Calculated properties

h-BN (space group P63/mmc), O on N's site next to a vacancy of B, at the measured lattice, charge -1, spin 1/2, about C2v symmetry by DD-PBE0 on HSE06 geometries => summed spin population Σρ(B) 0.01 electrons, summed spin population Σρ(N) 0.99 electrons, summed spin population Σρ(O) 0.00 electrons